* tetragonal Y₂VO₈P (310) surface [I4̄m2], terminated by O over O, YVO (out of YVO₂) and O, from the bulk band edges: hybrid DFT (HSE06) conduction band minimum below the vacuum level 4.1 eV
* germanium-III (101) surface, terminated by Ge over 2 Ge, from the bulk band edges: hybrid DFT (HSE06) conduction band minimum below the vacuum level 4.5 eV; vs observed: Ge (diamond, Fd-3m): electron affinity = 4 eV (300 K)
* Ti3SiC2 [P63/mmc], neutral C vacancy, C-rich: DFT (r2SCAN) defect formation enthalpy ΔH_f 2.6 eV
* tetragonal ruthenium dioxide (101) surface [P4₂/mnm], terminated by O over Ru: DFT (r2SCAN) surface energy γ 1.6 J m⁻²
* hexagonal NiGdP (0001) surface [P6₃/mmc], terminated by a half-occupied layer of Gd over NiP, pattern: 2 of 2 that end so: DFT (r2SCAN) outward shift δz of outer Gd atoms with respect to mid-slab -0.30 Å
* Cu2Al2TeSe3 [C2], Se on Te's site, in the growth that favours it most: r2SCAN with HSE06 band edges formation energy for E_F in the middle of the band gap -0.05 eV
* SnO2 [Pbcn], (110) surface, ending in O over Sn, O and O, from the bulk band edges: DFT (r2SCAN) conduction band minimum below the vacuum level 5.9 eV; vs observed: SnO2 (P42/mnm): electron affinity = 4.9 eV
* HfO2, Sr migration by the vacancy mechanism, monoclinic, on Hf's site, paired with a vacancy of Hf, charge -6: DFT (r2SCAN) (remark: The guest and the vacancy have formal charges of one sign, so they may repel, and be kept together only by the definition; this method missed its lab check) E_m in the (1 0 0) plane 3.22 eV
* hexagonal Ga₂InAu₂ (101̄1) surface [P6₃/mmc], terminated by InGa over Au: DFT (r2SCAN) electron work function 4.2 eV
* monoclinic CaP₄ (001) surface [P2₁/c], terminated by a half-occupied layer of P over P and P, from the bulk band edges: hybrid DFT (HSE06) conduction band minimum below the vacuum level 4.4 eV
* orthorhombic AlYS₃ (100) surface [Pnma], terminated by 2 S over Y: DFT (r2SCAN) outward shift δz of outer S atoms with respect to mid-slab -0.10 Å
* olivine manganese orthogermanate: r2SCAN+U energy above hull (E_hull) 0.0 meV per atom, mass per unit volume 4.78 g/cm³; vs observed: density = 4.79 g/cm³ (α, olivine type, X-ray density)